First-principles data

[r²SCAN+rVV10//rev-vdW-DF2] F-precovered Ru(0001) (11.8 F per nm²) with adsorbed H2, supercell area of 1.02 nm² (remark: the same calculation in rev-vdW-DF2 missed its lab check on clean surfaces): adsorption energy ΔE_ads (exothermic negative) = -0.05 eV
[rev-vdW-DF2//r²SCAN+rVV10] AlMeCl2 adsorbed on bare monoclinic HfO2(-111), molecularly adsorbed at 0.76 per nm² (remark: not checked against measurements; counts from the monomer, though the vapour can be largely dimers): adsorbate binding energy E_b (more negative = stronger binding) = -3.01 eV
[rev-vdW-DF2//r²SCAN+rVV10] SiMe4 adsorbed on Si(111), with one Cl on each top Si atom, coverage 0.87 per nm², intact (remark: not checked against measurements): adsorbate binding energy E_b (more negative = stronger binding) = -0.29 eV
[optB88-vdW//rev-vdW-DF2] HCl adsorbed on Rh(211) precovered with 5.6 Cl per nm², 1.07 nm² cell (remark: the same calculation in rev-vdW-DF2 missed its lab check on clean surfaces): adsorption energy ΔE_ads (exothermic negative) = -0.53 eV
[r²SCAN+rVV10//rev-vdW-DF2] Rh(CH2CHCH2)(CO)2 adsorbed on Al/Rh-terminated RhAl(110) precovered with 2.0 CH3CH(CH2)CH3 per nm², 1.01 nm² cell (remark: the same calculation in rev-vdW-DF2 missed its lab check on clean surfaces; the layer rearranges into a higher form than its reference, and a lower one may exist): adsorption energy ΔE_ads (exothermic negative) = -3.53 eV, adsorption energy relative to that on the clean surface (positive = destabilized) = -0.20 eV
[rev-vdW-DF2] SiMe3(NMe2) adsorbed on bare ZrN(100), coverage 0.73 per nm², intact (remark: the same calculation in r2SCAN+rVV10 missed its lab check): adsorbate binding energy E_b (more negative = stronger binding) = -1.16 eV
[RPBE//rev-vdW-DF2] MoCp(CO)2(NO) adsorbed on Mo(321) precovered with 6.6 CO per nm², supercell area of 1.67 nm² (remark: the same calculation in rev-vdW-DF2 missed its lab check on clean surfaces): adsorption energy ΔE_ads (exothermic negative) = -1.50 eV
[RPBE//rev-vdW-DF2] SiCl4(ads) on TaSi2(10-12) (Si-term., 6.5 CH3O/nm² preadsorbed), supercell area of 1.53 nm² (remark: the same calculation in rev-vdW-DF2 missed its lab check on clean surfaces): adsorption energy ΔE_ads (exothermic negative) = 0.18 eV, adsorption energy relative to that on the clean surface (positive = destabilized) = -0.05 eV